crystal & system & theory & remark & E_seg relative to a substitutional site in bulk Ir (negative if bound) [eV] \\
\hline
Co at the Σ3 symmetric tilt boundary with (112) boundary plane and [11̄0] tilt axis in fcc Ir & solute swapped for an Ir atom 1.4 Å from the plane of the boundary, one per 0.72 nm² of boundary area & r²SCAN & this method missed its lab check & 0.00 \\